Q: What does r²SCAN+rVV10 give for triclinic Cu₂Ge₂MoTe₅ (space group P-1)?
A: The calculated density is 6.61 g cm⁻³, the decomposition energy (negative if stable) is 44 meV per atom, the cohesive energy is 3.61 eV atom⁻¹ and the Fermi-level density of states is 0.20 per eV per atom.

Task: estimate the r²SCAN+rVV10 result for rhombohedral Cu₂Ge₂Te₃ (space group R3).
Answer: calculated density 5.99 g cm⁻³, decomposition energy (negative if stable) 37 meV per atom, cohesive energy 3.47 eV atom⁻¹ and Fermi-level density of states 0.01 per eV per atom